DFT results

compound & case & method & remark & result \\
\hline
SiO2 in the amorphous state & reaction Si-O + H2 → Si-H + H-O of one molecule with one Si-O bond, scission of a representative 1.63 Å bond, with 4 O around the attacked silicon and 2 Si subtending 128° at the leaving oxygen & rev-vdW-DF2 on r²SCAN+rVV10 geometries & barely checked against measurements; a learned potential made the glass; probably about 0.2 eV too low, to judge by coupled cluster on molecules & transition-state energy (relative to the free gas and the empty glass) 2.46 eV; activation barrier (from the molecule's lowest state beside the bond) 2.60 eV \\
amorphous Al2O3 with 7.2 OH/nm² & reaction [C2H5O]* + Mo(NtBu)2(NMe2)2 → NMe2* + [C2H5O]Mo(NtBu)2(NMe2) (Mo(NtBu)2(NMe2)2 = bis(tert-butylimido)bis(dimethylamido)molybdenum) at a full inhibitor layer of ethanol (bound by EtOH + OH* → C2H5O* + H2O; 5.4 per nm²), A = 1.11 nm² per cell & ωB97M-V//r²SCAN+rVV10 & not checked against measurements; from a constrained structure, not a true saddle; one patch of a glass that a learned potential made; the constraint may raise the top; the products lie above the transition state; the slab has a lower form & transition-state energy (relative to the separated reactants) 0.79 eV \\
amorphous Si3N4 with 4.3 NH2 and 4.3 NH per nm² & reaction [C5H7O2]* + HfCpCl3 → Cl* + [C5H7O2]Hf(C5H5)Cl2 (HfCpCl3 = trichloro(cyclopentadienyl)hafnium) at a full inhibitor layer of acetylacetone (enol) (bound by Hacac + NH2* → C5H7O2* + NH3; 3.4 per nm²), 1.16 nm² cell & r²SCAN+rVV10 & not checked against measurements; from a constrained structure, not a true saddle; its edge-sharing tetrahedra may be unusually reactive; one patch of a glass that a learned potential made; the slab has a lower form & transition-state energy (relative to the separated reactants) 3.25 eV; activation barrier (from the adsorbed state) 4.41 eV \\
clean ruthenium (0001) surface & reaction [C5H14NSi]* + Ru(acac)2(CO)2 → acac* + [C5H14NSi]Ru(acac)(CO)2* (Ru(acac)2(CO)2 = bis(acetylacetonato)dicarbonylruthenium) at a full inhibitor layer of (dimethylamino)trimethylsilane (bound by SiMe3(NMe2) → SiC5H14N* + ½ H2; 1.9 per nm²), A = 1.57 nm² per cell & r²SCAN+rVV10 & not checked against measurements; from a constrained structure, not a true saddle & transition-state energy (relative to the separated reactants) 3.30 eV; activation barrier (from the adsorbed state) 4.82 eV \\
bare W(110) & reaction Ru(PhEt)(Et-chd) → C16H21Ru* + H* (by C-H scission; Ru(PhEt)(Et-chd) = (1-ethyl-1,4-cyclohexadiene)(ethylbenzene)ruthenium), 1.13 nm² cell & RPBE//r²SCAN+rVV10 & r2SCAN+rVV10 missed its lab check on barriers; crowded by its periodic images & transition-state energy (relative to the separated reactants) -0.96 eV \\
amorphous Ta2O5 with 4.7 OH/nm² & reaction Ru(tmm)(CO)3 → Ru(tmm)(CO)2* + CO (Ru(tmm)(CO)3 = tricarbonyl(trimethylenemethane)ruthenium) at a full inhibitor layer of acetylacetone (enol) (bound by Hacac + OH* → C5H7O2* + H2O; 3.1 per nm²), less one molecule per cell,, A = 1.27 nm² per cell & HSE06-D3(BJ)//r²SCAN+rVV10 & not checked against measurements; an unconfirmed saddle; one patch of a glass that a learned potential made; the slab has a lower form & transition-state energy (relative to the separated reactants) 0.71 eV; activation barrier (from the adsorbed state) 1.67 eV; shift of the transition-state energy by the inhibitor (inhibited less uninhibited surface, each at its best site) 0.07 eV \\
amorphous HfO2 with 6.7 OH per nm² & reaction O-H* + Hf(NEtMe)4 → O-Hf(NEtMe)3* + HNEtMe (Hf(NEtMe)4 = tetrakis(ethylmethylamido)hafnium) at a full inhibitor layer of bis(dimethylamino)dimethylsilane (bound by SiMe2(NMe2)2 + H* → SiC4H12N* + C2H7N; 1.7 per nm²), less one molecule per cell,, 1.19 nm² cell & optB88-vdW//r²SCAN+rVV10 & not checked against measurements; one patch of a glass that a learned potential made; other bonds change too & transition-state energy (relative to the separated reactants) -1.69 eV; shift of the transition-state energy by the inhibitor (inhibited less uninhibited surface, each at its best site) 0.48 eV; reaction energy (from the separated reactants to the adsorbed products) -1.73 eV; reaction energy (from the separated reactants to the separated products) -2.60 eV \\
clean molybdenum (110) surface & reaction Mo(cht)(CO)3 → Mo(cht)(CO)2* + CO* (Mo(cht)(CO)3 = tricarbonyl(cycloheptatriene)molybdenum) at a full inhibitor layer of (dimethylamino)trimethylsilane (bound by SiMe3(NMe2) → SiC5H14N* + ½ H2; 2.0 per nm²), less one molecule per cell,, A = 1.54 nm² per cell & optB88-vdW//r²SCAN+rVV10 & not checked against measurements; from a constrained structure, not a true saddle & transition-state energy (relative to the separated reactants) -5.07 eV; activation barrier (from the adsorbed state) -0.05 eV; shift of the transition-state energy by the inhibitor (inhibited less uninhibited surface, each at its best site) -0.42 eV \\
clean platinum (111) surface & reaction Ru(dmbd)(CO)3 → Ru(dmbd)(CO)2* + CO* (Ru(dmbd)(CO)3 = tricarbonyl(2,3-dimethylbutadiene)ruthenium), A = 1.07 nm² per cell & RPBE//r²SCAN+rVV10 & r2SCAN+rVV10 missed its lab check on barriers; its electronic state is in doubt & transition-state energy (relative to the separated reactants) 0.07 eV \\
clean copper (111) surface & reaction Hf(NO3)4 → HfN4O12* (with its ring open) at a full inhibitor layer of butanethiol (bound by BuSH → C4H9S* + ½ H2; 6.1 per nm²), less one molecule per cell,, A = 1.48 nm² per cell & r²SCAN+rVV10 & not checked against measurements; from a constrained structure, not a true saddle; the inhibitors move aside, over an unknown barrier; the top may be a constrained point on the way into the layer & transition-state energy (relative to the separated reactants) 0.72 eV \\
hydroxylated monoclinic ZrO2(-111), with 4.5 bridging OH per nm² & reaction O-H* + RuO4 → O-RuO3(OH)*, 1.33 nm² cell & optB88-vdW//r²SCAN+rVV10 & r2SCAN+rVV10 missed its lab check on barriers & transition-state energy (relative to the separated reactants) -0.24 eV \\
hydrogenated amorphous silicon carbonitride (a-SiCN:H, 39 at.% H, Si36N22C28H54 cell) & reaction Si-CH3 + H2O → Si-OH + CH4 of one molecule with one Si-CH3 bond, mean value for 3 representative bonds & rev-vdW-DF2 on r²SCAN+rVV10 geometries & barely checked against measurements; the glass is a bond-switching model; probably about 0.2 eV too low, to judge by coupled cluster on molecules & transition-state energy (relative to the free gas and the empty glass) 1.83 eV; activation barrier (from the molecule's lowest state beside the bond) 2.32 eV \\
Si(100)-(2×1) with H-Si-Si-H surface dimers (one H per dimer atom) & reaction MoOCl4 → MoOCl3* + Cl* (opening one of the surface's Si-Si bonds), A = 1.18 nm² per cell & rev-vdW-DF2//r²SCAN+rVV10 & r2SCAN+rVV10 missed its lab check on barriers; a higher saddle may lie on the way; a spin crossing wasn't calculated; from a constrained structure, not a true saddle; its electronic state is in doubt; the path was followed in a higher electronic state & transition-state energy (relative to the separated reactants) -1.08 eV \\
porous carbon-doped oxide (SiCOH) with a methyl-to-silicon ratio of 2:3 (Si27C18O45H54 supercell) & reaction Si-O + NH3 → Si-NH2 + H-O of one molecule with one Si-O bond, for one representative 1.62 Å Si–O bond, attacked Si coordinated by 3 O and 1 C, leaving O by 2 Si, Si–O–Si angle 141° & r²SCAN+rVV10 & barely checked against measurements; the glass is a bond-switching model; probably about 0.2 eV too low, to judge by coupled cluster on molecules & transition-state energy (relative to the free gas and the empty glass) 1.58 eV; activation barrier (from the molecule's lowest state beside the bond) 1.88 eV \\
bare TiN(100) & reaction Mo(PhEt)2 → C16H19Mo* + H* (by C-H scission, with the H going to the surface's N; Mo(PhEt)2 = bis(ethylbenzene)molybdenum), 1.16 nm² cell & rev-vdW-DF2//r²SCAN+rVV10 & r2SCAN+rVV10 missed its lab check on barriers; a structure isn't fully relaxed; crowded by its periodic images & transition-state energy (relative to the separated reactants) 0.16 eV \\
hydrogenated a-Si containing 10 atomic percent hydrogen (represented by H12Si108) & reaction Si-Si + HF → Si-F + H-Si of one molecule with one Si-Si bond, representative site, bond length 2.36 Å, first shell of attacked Si: 4 Si, first shell of leaving Si: 4 Si at 88°, 102°, 111° to the bond & r²SCAN+rVV10 & barely checked against measurements; a learned potential made the glass; some cells of the glass have a lower form; probably about 0.2 eV too low, to judge by coupled cluster on molecules; the highest of 2 saddles & transition-state energy (relative to the free gas and the empty glass) 1.60 eV \\